- TaNiCuZn [F-43m]: PBEsol DOS within ~0.4 eV of E_F 0.452 states/eV per atom
- PbFCl-type yttrium oxychloride, neutral Vac_Y, supercell size: 24 atoms, reference: pure elements: PBEsol energy of formation 13.56 eV
- Rh₃Ni₅ [Cmmm, orthorhombic]: rMS-RPBEl DOS within ~0.4 eV of E_F 1.350 states/eV per atom, spin polarisation near the Fermi level -26.00 %, maximum local spin moment 0.779 μB
- TaSnSe₂(11-20) surface [P-6m2, hexagonal], 6.8 Å thick layer: HSE06 theoretical band gap 0.00 eV
- Sn3Ge2 [R3m]: PET-OMAD-S (machine-learned potential) average volume per atom 29.8 Å³/atom
- MnRh₃Pt(010) surface [P2₁/m, monoclinic], 5.7 Å thick layer: r2SCAN (remark: not the ground state; doubtful) magnetic moment 0.43 Bohr magnetons per atom
- V8Mo [I4/mmm], (101) surface, 11.3 Å film: r2SCAN vacuum work function 3.88 eV
- Nb5Se4 [I4/m], N substituting for Se, 1 in 12: OFR2 (remark: doubtful: it includes the strain energy of another functional's geometry) substitutional energy 0.69 eV